Calculated properties

α-lead dioxide (#60), (100) face, film 7.6 angstroms in thickness / PBEsol / average distance from each atom to its closest neighbor: 2.111 Å / slab thickness d between the centres of the outermost atoms: 7.280 Å / smallest interatomic separation: 2.069 Å
monoclinic Te5Se (#3), substitutional Bi impurity at the Te site (site 3 of 3), substitution level 1/20 / LDA (remark: doubtful: it includes the strain energy of another functional's geometry) / energy of substitution: -0.1 eV
tetragonal Hf3ZrO8 (#121), neutral O monovacancy (next to 2 Hf), 24-atom supercell, elemental reference states / PBE (remark: doubtful: it includes the strain energy of another functional's geometry) / formation energy E_f: 6.0 eV
Mg3ZnO4 (Cmmm), Ga substituting for Zn, 1 in 4 / PBE / energy of substitution: 1.4 eV